According to r2SCAN meta-GGA, Ga2Al2P3As (P1) has a lattice parameter a of 3.900 Å, a b lattice parameter of 6.754 Å and a unit-cell edge length c of 13.50 Å.
At the DFT (PBEsol) level, a gold substitutional on mercury in cesium lithium mercury telluride CsLiHgTe2 (I-4m2) (1 out of 5) shows an energy of substitution of 0.81 eV.
At the r2SCAN meta-GGA level, a sulfur substitutional on selenium (site 2 of 2) in Sc4BiAsSe2 (P2/m) (1 out of 8) shows an energy of substitution of -0.60 eV.
According to r2SCAN meta-GGA, a tin substitutional on magnesium in magnesium oxide MgO (1 out of 16) has an energy of substitution of 7.15 eV.
According to OFR2, In substituting for Mg in CaMgLaAg (P4mm) (1 in 8) has a mean density of states in a window of roughly ±0.4 eV centred on EF of 0.866 states/eV per atom.
According to r2SCAN+rVV10, Ti4Mn4Co4Sn3Ge (P-43m) has a calculated bandgap energy of 0.21 eV.
According to mBEEF, the (100) surface plane of Ni-Al compound NiAl2 (I4/mmm) (d_slab = 10.0 Å) has an electron work function of 4.72 eV.
According to HISS, a neutral indium-site vacancy in barium lutetium indium selenide Ba2LuInSe5 (P21) (supercell of 36 atoms) (remark: doubtful) has a calculated largest spacing between adjacent energy levels near the Fermi level of 1.540 eV.
According to DFT-LDA, the (110) surface plane of Nb-Mn-Co-Ga compound NbMnCoGa (F-43m) (d_slab = 4.2 Å) has a mean density of states in a window of roughly ±0.2 eV centred on EF of 1.116 states/eV per atom, a spin polarization near the Fermi level of -52.02 % and a maximum site-projected spin moment of 1.881 μ_B.
At the r2SCAN meta-GGA level, a hafnium substitutional on calcium in Ca-Ag compound CaAg2 (Imma) (1 out of 8) shows a mean density of states in a window of roughly ±0.4 eV centred on EF of 0.492 states/eV per atom.
According to r2SCAN meta-GGA, a selenium substitutional on nitrogen in MAX-phase Ti2AlN (1 out of 8) has a lattice parameter a of 3.035 Å, a unit-cell edge length c of 13.70 Å, an average bond length at the dopant site (6 nearest neighbors) of 2.322 Å and a volumetric strain based on volume per atom of 4.502 %.
According to LAK, a neutral hafnium-site vacancy in Hf2SnGeO8 (C2/m) (supercell of 36 atoms) has a net spin magnetisation per cell of 4 μ_B and a maximum site-projected spin moment of 0.737 μ_B.
According to r2SCAN meta-GGA, an iron substitutional on tin in ilmenite-type CaSnO3 (1 out of 8) has a net spin magnetisation per cell of 4 μ_B and a maximum site-projected spin moment of 3.448 μ_B.
At the HSE06 hybrid DFT level, the Ru-Cu-Ir-Co compound Ru6CuIr2Co6 (Cm) (remark: not the ground state; doubtful: it includes the strain energy of another functional's geometry) shows a formation energy per atom of 0.13 eV atom⁻¹.
According to MEAM (force field), the Mn-Fe-Co compound MnFe2Co (P-6m2) has a frequency of the lowest Γ-point optical mode (negative values denote imaginary frequencies) of 85.10 1/cm.
According to r2SCAN+D3(BJ)-ATM, Te substituting for Bi in Y4Sb3Bi (Pm-3m) (1 in 4) (remark: doubtful) has an energy of substitution of -1.29 eV.
According to DFT (PBEsol), the gadolinium iron boride GdFe2B2 (I4/mmm) has a lattice parameter a of 3.578 Å, a unit-cell edge length c of 9.416 Å, a calculated density of 8.004 g/cm^3, a mean nearest-neighbour distance of 2.173 Å and a shortest nearest-neighbor distance of 1.980 Å. In experiments on GdFe2B2 (I4/mmm), a = 3.558, c = 9.507 Å (CeAl2Ga2 type).
According to PBEsol+DMFT, AlFe19Si12 (Amm2) has a largest lasting magnetic moment of any d shell in the paramagnetic regime of 1.130 μ_B and a max. instantaneous d moment of 2.011 μ_B.
At the DFT (PBEsol) level, the (10-10) surface plane of manganese cobalt germanide Mn2Co3Ge (P-3m1) (d_slab = 10.4 Å) shows an electron work function of 4.45 eV.
According to v2-sregTM, a zinc substitutional on beryllium (11-fold site) in beryllium boride Be4B (P4/nmm) (dopant: Zn, 12.5%) has a mean density of states in a window of roughly ±0.4 eV centred on EF of 0.101 states/eV per atom.
According to r2SCAN meta-GGA, LaPd2Zn2 (Fmmm) has a lattice parameter a of 5.819 Å, a b lattice parameter of 5.832 Å, a unit-cell edge length c of 11.45 Å, a calculated density of 8.246 g/cm^3, a mean nearest-neighbour distance of 2.687 Å and a mean nearest-neighbour (NN) distance of zinc for a coordination number of 8 of 2.735 Å.
According to DFT (PBEsol), the (101) surface plane of Ru-Ir-Ga compound RuIr5Ga4 (P4/mmm) (d_slab = 11.2 Å) has a mean density of states in a window of roughly ±0.2 eV centred on EF of 0.627 states/eV per atom.
At the r2SCAN meta-GGA level, the (100) surface plane of Cr-Rh-Co compound CrRh2Co (I4/mmm) (d_slab = 5.6 Å) shows a mean density of states in a window of roughly ±0.2 eV centred on EF of 1.200 states/eV per atom, a spin polarization near the Fermi level of 15.60 % and a maximum site-projected spin moment of 3.392 μ_B.
At the EAM (force field) level, the (100) surface plane of Co-Pt-Ni compound Co2PtNi8 (C2/m) (d_slab = 12.3 Å) shows a surface energy per unit area of 2.23 J/m2.